Simulation summary

PBEsol on HSE06 geometries gives the $\mathrm{Mn_{Ga}}$–$\mathrm{Si_{Ga}}$ pair in wurtzite GaN in P6$_{3}$mc, no. 186 (charge +1, spin 2, about Cs symmetry, nucleus: Ga with 4 N at 1.94 to 1.95 Å, 3.2 Å from the atom with the most spin, mean of 2 alike) (remark: the sign means little, as η is near 1) a nuclear quadrupole coupling constant (NQCC) of gallium-69 of 4.20 MHz.